## Ta2V2GeSi (space group P4mm)
PET-MAD-S 1.6 (machine-learned potential) results
incompressibility: 186 GPa

## HfPtTi2S8 (space group P3m1)
r²SCAN results
remark: doubtful: it includes the strain energy of another functional's geometry
enthalpy of formation: -1.32 eV atom⁻¹

## Sc2S3 (scandium sulfide) (space group Pnma, no. 62)
SevenNet-l3i5 (machine-learned potential) results
V/N: 18.7 Å3/atom

## MgCdSnS3 (space group P3m1), -0.5% biaxial strain in the (11-20) plane
r²SCAN+D3(BJ) results
strain energy: 0.424 meV atom⁻¹
average of the two in-plane principal stresses (tension taken as positive): -0.662 GPa

## Ta-Pd compound Ta2Pd (space group I4/mcm, no. 140)
PET-OMat-S (machine-learned potential) results
G_Hill: 68.04 GPa
Young's modulus E in the Hill approximation: 183.7 GPa
stiffness matrix element C11: 301.4 GPa
stiffness matrix element C12: 176.9 GPa
stiffness matrix element C13: 126.0 GPa
stiffness matrix element C33: 371.6 GPa

## InGa5Sb3As3 (space group P3m1, no. 156)
GGA-PBEsol results
lowest zone-center optical phonon frequency (negative if imaginary): 28.69 cm^-1
directionally averaged lattice thermal conductivity κL at room temperature: 12.91 W/(m K)
κph(300 K) perpendicular to the c axis: 14.62 W/(m K)
direction-averaged lattice contribution to the thermal conductivity at room temperature with every element isotopically pure: 13.08 W/(m K)

## Au-Mn-Zn compound AuMn2Zn (space group I-4m2, no. 119)
GGA-PBEsol results
remark: not the ground state
lowest zone-center optical phonon frequency (negative if imaginary): 132.6 cm^-1

## Ga9NAs8 (space group P31m), +0.8% biaxial strain in the (10-10) plane
r²SCAN results
lowest zone-center optical phonon frequency (negative if imaginary): 59.48 cm^-1

## cubic KZnF3
GGA-PBEsol results
calculated bandgap energy: 3.71 eV

## Cu2InAlS4 (space group I-42m), -1.5% uniaxial strain along [001]
r²SCAN results
remark: without LO-TO splitting
top zone-centre optical mode: 451 cm^-1

## AlN (aluminum nitride) (space group R3m, no. 160), +0.8% uniaxial strain parallel to [0001]
r²SCAN results
lowest zone-center optical phonon frequency (negative if imaginary): 144.0 cm^-1
directionally averaged lattice thermal conductivity κL at room temperature: 221.0 W/(m K)
κph(300 K) perpendicular to the c axis: 245.7 W/(m K)
direction-averaged lattice contribution to the thermal conductivity at room temperature with every element isotopically pure: 221.3 W/(m K)
experimental value: unstrained AlN (2H, P63mc): thermal conductivity = 2.85 W/(cm K); unstrained AlN (wurtzite, P63mc): thermal conductivity = 180 W/(m K) (ceramic)

## Ti-Pt-In compound TiPt3In2 (space group P4/mmm, no. 123)
PBEsol+DMFT results
calculated bandgap energy: 0.00 eV

## Zn4SSeTe2 (space group Cm)
r²SCAN results
calculated bandgap energy: 0.91 eV

## Sr-Mg-In-Al compound SrMgInAl2 (space group Imm2, no. 44)
r²SCAN results
near-Fermi-level density of states (DOS, window half-width ≈ 0.2 eV): 0.245 states/eV per atom
Drude plasma energy ħω_p averaged over directions: 4.188 eV
bulk resistivity × MFP, directional mean: 24.12 10⁻¹⁶ Ω m²

## BaHfSb2O8 (space group P-3m1, no. 164)
GGA-PBEsol results
lowest zone-center optical phonon frequency (negative if imaginary): -72.18 cm^-1
mean clamped-ion dielectric constant: 3.639
directionally averaged long-wavelength refractive index: 1.908
ne − no: -0.050

## ZrNbGe2Sb2 (space group P4mm, no. 99), under biaxial strain of -1% in the (001) plane
r²SCAN results
remark: without LO-TO splitting
top zone-centre optical mode: 244 cm^-1